r2SCAN run on MgCu5Au7 (No. 44) finished: field gradient Vzz (Mg) = -0.70 ×10²¹ V/m², field gradient's asymmetry (Mg) = 0.33, quadrupole coupling size (Mg) = 3.38 MHz, highest NQR line (Mg) = 0.992 MHz
r2SCAN run on CaTaNbIr2 (I-4m2) finished: field gradient Vzz (Ca) = 1.25 ×10²¹ V/m², field gradient's asymmetry (Ca) = 0.00, quadrupole coupling size (Ca) = 1.23 MHz, highest NQR line (Ca) = 0.263 MHz, field gradient Vzz (Ta) = 26.0 ×10²¹ V/m², field gradient's asymmetry (Ta) = 0.00
r²SCAN+rVV10 run on C6H2Cl4InN2S4 (Cmcm) finished: field gradient Vzz (In) = -9.32 ×10²¹ V/m², field gradient's asymmetry (In) = 0.73, quadrupole coupling size (In) = 174 MHz, highest NQR line (In) = 27.7 MHz, field gradient Vzz (N) = 6.42 ×10²¹ V/m², field gradient's asymmetry (N) = 0.48
r2SCAN run on Y3NiZn3Ge2 (No. 189) finished: field gradient Vzz (Y) = -2.36 ×10²¹ V/m², field gradient's asymmetry (Y) = 0.30, field gradient Vzz (Ni) = 0.69 ×10²¹ V/m², field gradient's asymmetry (Ni) = 0.00, quadrupole coupling size (Ni) = 2.70 MHz, highest NQR line (Ni) = 1.35 MHz
r²SCAN+rVV10 run on Ca5YSe6 (C2/m) finished: field gradient Vzz (Y) = 0.05 ×10²¹ V/m², field gradient's asymmetry (Y) = 0.48
r²SCAN+U run on Sr3FeSb2O9 (No. 12) finished: field gradient Vzz (Fe) = 15.4 ×10²¹ V/m², field gradient's asymmetry (Fe) = 0.07, field gradient Vzz (Sb) = 5.02 ×10²¹ V/m², field gradient's asymmetry (Sb) = 0.38, quadrupole coupling size (Sb) = 65.9 MHz, highest NQR line (Sb) = 19.3 MHz
r2SCAN run on cubic perovskite PbGeO3 finished: field gradient Vzz (Pb) = 0.00 ×10²¹ V/m², field gradient Vzz (Ge) = 0.00 ×10²¹ V/m², field gradient Vzz (O) = 12.6 ×10²¹ V/m², field gradient's asymmetry (O) = 0.00, quadrupole coupling size (O) = 7.83 MHz, highest NQR line (O) = 2.35 MHz
r2SCAN run on GdCo2Ge2 (No. 139) finished: field gradient Vzz (Gd) = -4.53 ×10²¹ V/m², field gradient's asymmetry (Gd) = 0.00, quadrupole coupling size (Gd) = 139 MHz, highest NQR line (Gd) = 69.6 MHz, field gradient Vzz (Co) = -3.76 ×10²¹ V/m², field gradient's asymmetry (Co) = 0.00
r2SCAN run on LaZn (Pnma) finished: field gradient Vzz (La) = 14.9 ×10²¹ V/m², field gradient's asymmetry (La) = 0.54, quadrupole coupling size (La) = 74.1 MHz, highest NQR line (La) = 15.4 MHz, field gradient Vzz (Zn) = 4.28 ×10²¹ V/m², field gradient's asymmetry (Zn) = 0.13
r2SCAN run on BaCaAg2P2 (No. 164) finished: field gradient Vzz (Ba) = -4.05 ×10²¹ V/m², field gradient's asymmetry (Ba) = 0.00, quadrupole coupling size (Ba) = 23.1 MHz, highest NQR line (Ba) = 11.6 MHz, field gradient Vzz (Ca) = 0.25 ×10²¹ V/m², field gradient's asymmetry (Ca) = 0.00
r²SCAN+rVV10 run on KAgHgSe2 (No. 12) finished: field gradient Vzz (K) = -0.33 ×10²¹ V/m², field gradient's asymmetry (K) = 0.98, quadrupole coupling size (K) = 0.482 MHz, highest NQR line (K) = 0.277 MHz, field gradient Vzz (Ag) = 17.8 ×10²¹ V/m², field gradient's asymmetry (Ag) = 0.01
r²SCAN+U run on NiRhTaO6 (No. 102) finished: field gradient Vzz (Ta) = 14.3 ×10²¹ V/m², field gradient's asymmetry (Ta) = 0.26, quadrupole coupling size (Ta) = 1097 MHz, highest NQR line (Ta) = 234 MHz
r2SCAN run on CaZr2N3 (Immm) finished: field gradient Vzz (Ca) = 0.72 ×10²¹ V/m², field gradient's asymmetry (Ca) = 0.92, quadrupole coupling size (Ca) = 0.711 MHz, highest NQR line (Ca) = 0.138 MHz, field gradient Vzz (Zr) = 7.41 ×10²¹ V/m², field gradient's asymmetry (Zr) = 0.28
r²SCAN+rVV10 run on Rb7O2Cl3 (No. 139) finished: field gradient Vzz (O) = 0.73 ×10²¹ V/m², field gradient's asymmetry (O) = 0.00, quadrupole coupling size (O) = 0.454 MHz, highest NQR line (O) = 0.136 MHz
r2SCAN run on Nb2Ru3Ga (No. 65) finished: field gradient Vzz (Nb) = -1.95 ×10²¹ V/m², field gradient's asymmetry (Nb) = 0.39, quadrupole coupling size (Nb) = 15.1 MHz, highest NQR line (Nb) = 2.48 MHz, field gradient Vzz (Ga) = 3.52 ×10²¹ V/m², field gradient's asymmetry (Ga) = 0.26
r²SCAN+rVV10 run on NaLiCaI4 (No. 74) finished: field gradient Vzz (Na) = 0.24 ×10²¹ V/m², field gradient's asymmetry (Na) = 0.59, quadrupole coupling size (Na) = 0.599 MHz, highest NQR line (Na) = 0.316 MHz, field gradient Vzz (Li) = -0.034 ×10²¹ V/m², field gradient's asymmetry (Li) = 0.77
r2SCAN run on Sr2LaIrO6 (No. 148) finished: field gradient Vzz (Sr) = 4.66 ×10²¹ V/m², field gradient's asymmetry (Sr) = 0.00, quadrupole coupling size (Sr) = 34.4 MHz, highest NQR line (Sr) = 5.73 MHz, field gradient Vzz (La) = 12.0 ×10²¹ V/m², field gradient's asymmetry (La) = 0.00
r²SCAN+rVV10 run on C13H19NO2 (No. 9) finished: field gradient Vzz (N) = -9.30 ×10²¹ V/m², field gradient's asymmetry (N) = 0.05, quadrupole coupling size (N) = 4.60 MHz, highest NQR line (N) = 3.51 MHz
r²SCAN+rVV10 run on SrYScTe4 (No. 10) finished: field gradient Vzz (Sc) = -2.11 ×10²¹ V/m², field gradient's asymmetry (Sc) = 0.13, quadrupole coupling size (Sc) = 11.2 MHz, highest NQR line (Sc) = 2.40 MHz
r2SCAN run on U2Pt2Sn (No. 136) finished: field gradient Vzz (Sn) = 2.24 ×10²¹ V/m², field gradient's asymmetry (Sn) = 0.00
r²SCAN+rVV10 run on Bi2Ge3Te6 (R-3m) finished: field gradient Vzz (Bi) = 3.30 ×10²¹ V/m², field gradient's asymmetry (Bi) = 0.00, quadrupole coupling size (Bi) = 33.7 MHz, highest NQR line (Bi) = 5.62 MHz
r2SCAN run on PbCdF4 (No. 123) finished: field gradient Vzz (Pb) = -4.59 ×10²¹ V/m², field gradient's asymmetry (Pb) = 0.00, field gradient Vzz (Cd) = 1.51 ×10²¹ V/m², field gradient's asymmetry (Cd) = 0.00, field gradient Vzz (F) = -2.60 ×10²¹ V/m², field gradient's asymmetry (F) = 0.64
r²SCAN+rVV10 run on CsAgScCl6 (No. 5) finished: field gradient Vzz (Sc) = -1.82 ×10²¹ V/m², field gradient's asymmetry (Sc) = 0.62, quadrupole coupling size (Sc) = 9.71 MHz, highest NQR line (Sc) = 1.99 MHz
r2SCAN run on Nb4ZnSnC2 (No. 187) finished: field gradient Vzz (C) = 0.07 ×10²¹ V/m², field gradient's asymmetry (C) = 0.00
r2SCAN run on Mg3AuAl3Ge2 (No. 189) finished: field gradient Vzz (Mg) = -0.58 ×10²¹ V/m², field gradient's asymmetry (Mg) = 0.33, quadrupole coupling size (Mg) = 2.77 MHz, highest NQR line (Mg) = 0.814 MHz, field gradient Vzz (Al) = 0.88 ×10²¹ V/m², field gradient's asymmetry (Al) = 0.78
r2SCAN run on FeNi4Zn5 (No. 123) finished: field gradient Vzz (Fe) = 5.83 ×10²¹ V/m², field gradient's asymmetry (Fe) = 0.00
r2SCAN run on ScMgZrTi (No. 99) finished: field gradient Vzz (Ti) = -0.01 ×10²¹ V/m²
r2SCAN run on Zr4Pd2In5 (No. 10) finished: field gradient Vzz (Pd) = 6.44 ×10²¹ V/m², field gradient's asymmetry (Pd) = 0.62, quadrupole coupling size (Pd) = 103 MHz, highest NQR line (Pd) = 29.0 MHz
r2SCAN run on LaAu4Zn2Al (R-3m) finished: field gradient Vzz (La) = 0.66 ×10²¹ V/m², field gradient's asymmetry (La) = 0.00, quadrupole coupling size (La) = 3.28 MHz, highest NQR line (La) = 0.703 MHz, field gradient Vzz (Zn) = 3.06 ×10²¹ V/m², field gradient's asymmetry (Zn) = 0.00
r²SCAN+U run on Fe2AlO4 (No. 119) finished: field gradient Vzz (Fe) = 7.73 ×10²¹ V/m², field gradient's asymmetry (Fe) = 0.17
r²SCAN+rVV10 run on Y6Ge2Te3Se (No. 12) finished: field gradient Vzz (Ge) = 0.71 ×10²¹ V/m², field gradient's asymmetry (Ge) = 0.66, quadrupole coupling size (Ge) = 3.38 MHz, highest NQR line (Ge) = 0.542 MHz, field gradient Vzz (Se) = -1.05 ×10²¹ V/m², field gradient's asymmetry (Se) = 0.99
r²SCAN+U run on CrF3 (No. 167) finished: field gradient Vzz (Cr) = -0.29 ×10²¹ V/m², field gradient's asymmetry (Cr) = 0.00, quadrupole coupling size (Cr) = 1.04 MHz, highest NQR line (Cr) = 0.521 MHz, field gradient Vzz (F) = 12.7 ×10²¹ V/m², field gradient's asymmetry (F) = 0.29